DFT results

At the HSE06 hybrid DFT level, β-K2SO4-type Ba2SiO4 shows a theoretical minimum vertical gap between the valence and conduction bands of 6.42 eV, a crystallographic density D_x of 5.43 g cm⁻³ and an energy relative to competing phases of -67 meV per atom. Measurements on it find a density of 5.4 g/cm³.

At the r²SCAN+rVV10 level, LiNiSb in #216 shows a crystallographic density D_x of 6.24 g cm⁻³, an energy relative to competing phases of 99 meV per atom, a cohesive energy (E_coh) of 3.45 eV per atom and a D(E_F) of 0.53 per eV per atom.

According to G0W0 with spin-orbit coupling, Ba2AcZr3AsO8 in #129 has a theoretical energy gap of 2.16 eV.

According to r2SCAN meta-GGA, MoHg7P13 in #147 has a ΔE_f of 0.10 eV per atom.